First-principles data

At the r2SCAN meta-GGA level, monoclinic Ba3 O6 Ru1 (P2_1/c) shows a net magnetization per magnetic atom after relaxation of the spin directions of 0.00 μ_B.